Q: What does r²SCAN give for monoclinic SbO2F (No. 9)?
A: The average Bader volume of Sb is 8.9 Å^3, the average Bader volume of O is 14.2 Å^3 and the average Bader volume of F is 12.7 Å^3.

Q: What does r2SCAN+U give for SrMn3O(PO4)3 (P21/m)?
A: The average Bader volume of Sr is 16.6 Å^3, the average Bader volume of Mn is 8.4 Å^3, the average Bader volume of P is 2.8 Å^3 and the average Bader volume of O is 14.6 Å^3.

Task: estimate the r²SCAN result for tetragonal YFe8Al4 (No. 139).
Answer: average Bader volume of Y 14.5 Å^3, average Bader volume of Fe 15.2 Å^3 and average Bader volume of Al 11.4 Å^3

Q: What does r2SCAN+rVV10 give for orthorhombic CsCeCuS3 (No. 63)?
A: The average Bader volume of Cs is 36.2 Å^3, the average Bader volume of Ce is 18.1 Å^3, the average Bader volume of Cu is 13.6 Å^3 and the average Bader volume of S is 30.0 Å^3.